DFT-r2SCAN gives a Ge dangling bond backed by two Si and one Ge near the interface of SiO2 on relaxed Si0.25Ge0.75(001) (0.9 Å into the Si0.25Ge0.75 from interface 1, total charge 0, reaction: among the atoms of Ge• + HCl, a step that breaks Cl-H and forms Ge-H and Si-Cl) (remark: one path at one site in one model; only one step of a longer route, starting from an intermediate; not checked against measurements) an initial-state energy on the reaction path, measured from the bare neutral dangling bond and isolated HCl of 0.12 eV.